CaPbMo2O8 (I-4); PBEsol0+SOC (remark: doubtful: it includes the strain energy of another functional's geometry); alloy formation enthalpy from the I41/a parent compounds PbMoO4 and CaMoO4: 10.37 meV/atom